CHfNZr (P4/mmm) by r2SCAN -> elastic tensor component C13 108.8 GPa, elastic tensor component C33 565.9 GPa, elastic tensor component C44 183.2 GPa, free-carrier plasma energy averaged over all directions 6.346 eV, intraband plasma frequency ω_p (E ∥ ab) 6.211 eV, c-axis Drude plasma frequency 6.609 eV
AlGaN3Sc (P3m1) by LDA -> elastic tensor component C13 112.7 GPa, elastic tensor component C33 537.9 GPa, elastic tensor component C44 143.8 GPa, polycrystalline Poisson's ratio ν (Hill average) 0.233, longitudinal acoustic velocity (polycrystalline average) 9.414 km/s, v_t (polycrystal) 5.558 km/s
BeS2Zn (P3m1), under uniaxial strain of -1% in the [0001] direction by PBEsol -> elastic tensor component C13 49.25 GPa, elastic tensor component C33 196.2 GPa, elastic tensor component C44 38.03 GPa, energy relative to the unstrained structure 0.990 meV per atom, stress along the uniaxial loading direction (positive for tension) -1.713 GPa, polycrystalline Poisson's ratio ν (Hill average) 0.285
MgTe2Zn (R3m) by PBEsol -> elastic tensor component C13 27.39 GPa, elastic tensor component C33 75.77 GPa, elastic tensor component C44 13.06 GPa, polycrystalline Poisson's ratio ν (Hill average) 0.330, longitudinal acoustic velocity (polycrystalline average) 3.689 km/s, v_t (polycrystal) 1.857 km/s
CdTe2Zn (R3m) by PBEsol -> elastic tensor component C13 29.40 GPa, elastic tensor component C33 81.20 GPa, elastic tensor component C44 15.71 GPa, polycrystalline Poisson's ratio ν (Hill average) 0.324, longitudinal acoustic velocity (polycrystalline average) 3.444 km/s, v_t (polycrystal) 1.756 km/s
AlIr2Ta (P4/mmm) by PBEsol -> elastic tensor component C13 192.3 GPa, elastic tensor component C33 423.7 GPa, elastic tensor component C44 163.8 GPa, free-carrier plasma energy averaged over all directions 6.762 eV, intraband plasma frequency ω_p (E ∥ ab) 6.662 eV, c-axis Drude plasma frequency 6.956 eV
AgS2Sc (P3m1) by PBEsol -> elastic tensor component C13 65.12 GPa, elastic tensor component C33 126.7 GPa, elastic tensor component C44 13.81 GPa, polycrystalline Poisson's ratio ν (Hill average) 0.376, longitudinal acoustic velocity (polycrystalline average) 4.927 km/s, v_t (polycrystal) 2.195 km/s
GaAlSb2 (P-4m2) by PBEsol -> elastic tensor component C13 39.00 GPa, elastic tensor component C33 80.82 GPa, elastic tensor component C44 37.86 GPa, polycrystalline Poisson's ratio ν (Hill average) 0.262, empirical Vickers hardness estimate 4.545 GPa, longitudinal acoustic velocity (polycrystalline average) 4.373 km/s; vs expt.: Al0.5Ga0.5Sb (alloy, F-43m): Knoop hardness 335 kgf/mm² (polycrystal)
AgGa2Ti (P-6m2) by r2SCAN -> elastic tensor component C13 77.71 GPa, elastic tensor component C33 209.2 GPa, elastic tensor component C44 64.04 GPa, polycrystalline Poisson's ratio ν (Hill average) 0.277, longitudinal acoustic velocity (polycrystalline average) 4.969 km/s, v_t (polycrystal) 2.760 km/s
Al3AsP2 (I-4m2) by PBEsol -> elastic tensor component C13 62.17 GPa, elastic tensor component C33 120.0 GPa, elastic tensor component C44 56.60 GPa, polycrystalline Poisson's ratio ν (Hill average) 0.274, empirical Vickers hardness estimate 6.587 GPa, longitudinal acoustic velocity (polycrystalline average) 7.026 km/s
GePdSi (I-4m2) by r2SCAN -> elastic tensor component C13 90.40 GPa, elastic tensor component C33 140.1 GPa, elastic tensor component C44 1.02 GPa, polycrystalline Poisson's ratio ν (Hill average) 0.469, longitudinal acoustic velocity (polycrystalline average) 4.199 km/s, v_t (polycrystal) 1.006 km/s
MgHgS2 (P-4m2) by PBE+D3 -> elastic tensor component C13 54.40 GPa, elastic tensor component C33 62.56 GPa, elastic tensor component C44 21.66 GPa, polycrystalline Poisson's ratio ν (Hill average) 0.388, longitudinal acoustic velocity (polycrystalline average) 3.997 km/s, v_t (polycrystal) 1.707 km/s
KScTe2 (R-3m) by LDA -> elastic tensor component C13 22.63 GPa, elastic tensor component C33 59.92 GPa, elastic tensor component C44 25.62 GPa, polycrystalline Poisson's ratio ν (Hill average) 0.243, longitudinal acoustic velocity (polycrystalline average) 3.795 km/s, v_t (polycrystal) 2.212 km/s
CsTe2Y (R-3m) by LDA -> elastic tensor component C13 23.09 GPa, elastic tensor component C33 62.68 GPa, elastic tensor component C44 23.82 GPa, polycrystalline Poisson's ratio ν (Hill average) 0.261, longitudinal acoustic velocity (polycrystalline average) 3.271 km/s, v_t (polycrystal) 1.862 km/s
alpha-B2Mo (P6/mmm) by PBEsol -> elastic tensor component C13 236.5 GPa, elastic tensor component C33 426.9 GPa, elastic tensor component C44 164.0 GPa, polycrystalline Poisson's ratio ν (Hill average) 0.268, longitudinal acoustic velocity (polycrystalline average) 8.587 km/s, v_t (polycrystal) 4.835 km/s
hcp Ag by PBEsol -> elastic tensor component C13 78.89 GPa, elastic tensor component C33 190.3 GPa, elastic tensor component C44 27.80 GPa, polycrystalline Poisson's ratio ν (Hill average) 0.365, longitudinal acoustic velocity (polycrystalline average) 3.926 km/s, v_t (polycrystal) 1.809 km/s; vs expt.: Ag (Fm-3m): transverse speed of sound 1600 m/s; Ag (fcc): longitudinal speed of sound 3650 m/s (mode not stated in source); Ag (fcc, Fm-3m): Poisson's ratio 0.37 (298 K)
CuIrPtRu (P3m1) by PBEsol -> elastic tensor component C13 176.5 GPa, elastic tensor component C33 421.8 GPa, elastic tensor component C44 67.52 GPa, free-carrier plasma energy averaged over all directions 6.268 eV, intraband plasma frequency ω_p (E ∥ ab) 6.929 eV, c-axis Drude plasma frequency 4.673 eV
N2SiZn (R3m), biaxial ε_∥ = -0.75%, (0001) plane by PBE+D3(BJ) -> elastic tensor component C13 95.69 GPa, elastic tensor component C33 380.8 GPa, elastic tensor component C44 73.65 GPa, energy relative to the unstrained structure 1.514 meV per atom, mean in-plane stress σ_∥ (positive = tensile) -3.024 GPa, polycrystalline Poisson's ratio ν (Hill average) 0.287
BGa2P3 (P3m1) by PBEsol -> elastic tensor component C13 48.31 GPa, elastic tensor component C33 239.7 GPa, elastic tensor component C44 59.42 GPa, polycrystalline Poisson's ratio ν (Hill average) 0.233, empirical Vickers hardness estimate 9.858 GPa, longitudinal acoustic velocity (polycrystalline average) 6.910 km/s
C2SiTa (P-4m2) by PBEsol -> elastic tensor component C13 148.5 GPa, elastic tensor component C33 340.1 GPa, elastic tensor component C44 63.41 GPa, free-carrier plasma energy averaged over all directions 4.688 eV, intraband plasma frequency ω_p (E ∥ ab) 5.075 eV, c-axis Drude plasma frequency 3.796 eV
C2TaTi (R-3m) by PBEsol -> elastic tensor component C13 170.4 GPa, elastic tensor component C33 552.9 GPa, elastic tensor component C44 240.1 GPa, polycrystalline Poisson's ratio ν (Hill average) 0.205, longitudinal acoustic velocity (polycrystalline average) 7.720 km/s, v_t (polycrystal) 4.704 km/s
AlInP2 (P3m1) by PBEsol -> elastic tensor component C13 40.66 GPa, elastic tensor component C33 152.9 GPa, elastic tensor component C44 30.14 GPa, polycrystalline Poisson's ratio ν (Hill average) 0.289, empirical Vickers hardness estimate 5.589 GPa, longitudinal acoustic velocity (polycrystalline average) 5.803 km/s
Al2AsGaP2 (I-4m2) by SCAN -> elastic tensor component C13 62.54 GPa, elastic tensor component C33 136.2 GPa, elastic tensor component C44 66.44 GPa, polycrystalline Poisson's ratio ν (Hill average) 0.248, empirical Vickers hardness estimate 7.918 GPa, longitudinal acoustic velocity (polycrystalline average) 6.772 km/s
nickeline (AsNi) (P63/mmc) by PBEsol -> elastic tensor component C13 113.2 GPa, elastic tensor component C33 242.3 GPa, elastic tensor component C44 65.07 GPa, polycrystalline Poisson's ratio ν (Hill average) 0.345, longitudinal acoustic velocity (polycrystalline average) 5.318 km/s, v_t (polycrystal) 2.589 km/s
TiMo2 (I4/mmm) by r2SCAN -> elastic tensor component C13 120.6 GPa, elastic tensor component C33 333.9 GPa, elastic tensor component C44 68.19 GPa, free-carrier plasma energy averaged over all directions 6.146 eV, intraband plasma frequency ω_p (E ∥ ab) 6.853 eV, c-axis Drude plasma frequency 4.405 eV
Al2NbTi (I-4m2) by PBEsol -> elastic tensor component C13 71.08 GPa, elastic tensor component C33 252.3 GPa, elastic tensor component C44 68.08 GPa, free-carrier plasma energy averaged over all directions 3.816 eV, intraband plasma frequency ω_p (E ∥ ab) 3.442 eV, c-axis Drude plasma frequency 4.473 eV
NTaTi (P3m1) by PBEsol -> elastic tensor component C13 136.8 GPa, elastic tensor component C33 461.3 GPa, elastic tensor component C44 118.8 GPa, free-carrier plasma energy averaged over all directions 3.161 eV, intraband plasma frequency ω_p (E ∥ ab) 2.930 eV, c-axis Drude plasma frequency 3.579 eV
GeTaW (P3m1) by r2SCAN -> elastic tensor component C13 160.5 GPa, elastic tensor component C33 254.6 GPa, elastic tensor component C44 91.74 GPa, free-carrier plasma energy averaged over all directions 4.524 eV, intraband plasma frequency ω_p (E ∥ ab) 4.231 eV, c-axis Drude plasma frequency 5.060 eV
NiAs-type AsTi (P63/mmc) by PBEsol -> elastic tensor component C13 116.0 GPa, elastic tensor component C33 209.8 GPa, elastic tensor component C44 126.7 GPa, polycrystalline Poisson's ratio ν (Hill average) 0.271, longitudinal acoustic velocity (polycrystalline average) 6.063 km/s, v_t (polycrystal) 3.399 km/s
BPS4 (I-4) by PBEsol -> elastic tensor component C13 36.26 GPa, elastic tensor component C33 68.18 GPa, elastic tensor component C44 45.94 GPa, polycrystalline Poisson's ratio ν (Hill average) 0.209, longitudinal acoustic velocity (polycrystalline average) 5.504 km/s, v_t (polycrystal) 3.340 km/s
CNTaTi (P4/mmm) by PBEsol -> elastic tensor component C13 132.3 GPa, elastic tensor component C33 715.7 GPa, elastic tensor component C44 172.2 GPa, free-carrier plasma energy averaged over all directions 7.604 eV, intraband plasma frequency ω_p (E ∥ ab) 7.652 eV, c-axis Drude plasma frequency 7.505 eV
GaN3ScY (P3m1) by PBEsol -> elastic tensor component C13 100.6 GPa, elastic tensor component C33 378.6 GPa, elastic tensor component C44 79.79 GPa, polycrystalline Poisson's ratio ν (Hill average) 0.318, longitudinal acoustic velocity (polycrystalline average) 7.192 km/s, v_t (polycrystal) 3.717 km/s